Simulation summary

Crystal & Symmetry & Case & Theory & Remark & Result \\
\hline
F6 K1 Rh1 & R-3m, no. 166 & - & BLYP & - & density of states within about 0.2 eV of the Fermi level 0.796 states/eV per atom; spin polarisation near the Fermi level -99.97 %; largest spin moment on one atom 1.111 μB \\
Ir2 Mo1 & Pnma, no. 62 & platinum at the iridium position (site 2 of 2), 1 in every 16 substituted & r2SCAN+SOC & - & density of states within about 0.4 eV of the Fermi level 0.551 states/eV per atom \\
Sc3 Zr1 & P4/mmm, no. 123 & - & r²SCAN & - & volume 24.4 Å³/atom \\
As2 Ga1 In1 & R-3m, no. 166 & (11-20) surface, film 5.8 angstroms in thickness & HSE06 & doubtful: it includes the strain energy of another functional's geometry & surface energy 0.50 J/m2 \\